Hf2 S1 Se1 Te2 [P3m1, #156] (P3m1 order with 40% unlike pairs) was studied in PBE+D3(BJ), where its calculated band gap equals 0.00 eV. Within DFT-PBEsol, Al2 C1 Te1 [R3m, #160] (+4.5% shear strain between [1-100] and [0001]) is found to have an E(ε) − E(0) of 2.089 meV per atom and a shear stress τ of 0.746 GPa. Within PBEsol+D3, Se1 Te1 Zn2 [P3m1, #156] (+2% biaxial strain in the (0001) plane) is found to have an E(ε) − E(0) of 6.616 meV per atom and an average in-plane normal stress (+ tensile, − compressive) of 2.040 GPa. Al1 Tc2 [I4/mmm, #139] (-2.25% uniaxial strain along [001]) was studied in optB88-vdW, where its average DOS within approximately ±0.2 eV of the Fermi level equals 0.575 states/eV per atom, its average band velocity magnitude at E_F equals 4.331 10⁵ m/s, its E(ε) − E(0) equals 3.489 meV per atom and its uniaxial stress σ (positive in tension) equals -3.389 GPa. Within PET-OMat-S+D3(BJ) (machine-learned potential), Br8 Sb1 Ta1 [P2/m, #10] (remark: without LO-TO splitting) is found to have a maximum zone-center phonon frequency (no LO-TO splitting) of 248 cm⁻¹. B2 N1 P1 [R3m, #160] was studied in SevenNet-0 (machine-learned potential), where its volume per atom equals 8.7 A^3/atom. Within DFT-PBE, CdZn4Se3Te2 [R3m] (remark: doubtful: it includes the strain energy of another functional's geometry) is found to have an E_f of -0.54 eV per atom. Within DFT-PBE, Al1 As1 Ga1 Sb1 [P3m1, #156] (+1.6% biaxial strain in the (0001) plane, other dimensions held) (remark: without LO-TO splitting) is found to have a maximum zone-center phonon frequency (no LO-TO splitting) of 298 cm⁻¹. C1 Cl12 Ga7 [R-3, #148] was studied in DFT-PBE, where its volume per atom equals 22.5 A^3/atom. As1 K2 Sb1 Sn2 [P3m1, #156] (-1% uniaxial strain along [1-100]) was studied in DFT-PBE, where its lattice constant a equals 4.301 Å, its cell length c equals 13.09 Å, its crystallographic density D_x equals 4.031 g/cc, its mean nearest-neighbor separation equals 3.050 Å, its minimum first-shell distance around Sn equals 2.795 Å and its first-shell Sn bond distance (max.) equals 2.902 Å. N4 Pb1 Si2 [Pm, #6] was studied in PBE0@PBE, where its calculated min. direct gap equals 2.643 eV. Ba1 Nb2 O6 Pb1 [P4mm, #99] was studied in MACE-MPA-0 (machine-learned potential), where its Voigt–Reuss–Hill shear modulus equals 57.94 GPa, its Young's modulus E in the Hill approximation equals 154.7 GPa, its Hill-averaged Poisson ratio equals 0.335, its polycrystalline P-wave velocity equals 5.641 km s⁻¹, its speed of sound (shear waves, polycrystal) equals 2.810 km s⁻¹ and its Θ_D (elastic) equals 387.9 K. Within DFT-r2SCAN, Ca3AsI3 [Pm-3m] is found to have a min. optical phonon freq. at Γ (imag. as negative) of 29.95 cm⁻¹. Within PET-OMat-S (machine-learned potential), Ag2 In1 [P63/mmc, #194] is found to have a volume per atom of 19.8 A^3/atom. Co1 Ni3 Si8 [P4/mmm, #123] was studied in DFT-PBEsol, where its average DOS within approximately ±0.4 eV of the Fermi level equals 0.205 states/eV per atom. Within PBE0@PBE, SnSi4C5 [I-4] (at 3 GPa) is found to have a calculated band gap of 3.12 eV.